DFT results

Crystal	Space group	System	Functional	Remark	Calculated bandgap [eV]
ilmenite nickel(II) titanate	-	cell and ions relaxed in r2SCAN+U	LC-ωPBE	-	9.57
Na2Be4(B2O5)(BO3)2	#1	structure relaxed at the r²SCAN level	G0W0@HSE06	-	9.02
LiBa4Ga5Se12	#114	-	r2SCAN0	-	3.92
Ba2SmInTe5	#36	cell and ions relaxed in r2SCAN+rVV10	B3LYP	4f levels left out	1.68